Simulation summary

We ran r2SCAN on tetragonal AcPt$_{2}$Si$_{2}$ (I4/mmm) and found that its cell volume per atom is 19.6 A^3/atom.
When hexagonal lanthanum oxide (face: (0 0 1)) is calculated with PET-OMat, on slabs that it relaxed and DFT didn't, the mean surface energy γ of the equilibrium morphology, with slab geometries optimised by an ML potential alone is 0.62 J/m², the A$_{hkl}$/A$_{total}$ of the dominant {hkl} form in the Wulff construction (MLIP-only slab relaxation) is 76 %, the Wulff shape flatness (slabs relaxed with an MLIP only) is 1.04, the elongation of the equilibrium crystal shape from slabs relaxed only with a machine-learning interatomic potential is 1, the equilibrium morphology sphericity from slabs optimized solely with a machine learning force field is 0.87 and the percentage of {001} faces in the equilibrium morphology by area, from slabs optimized solely with a machine-learning force field is 15 %.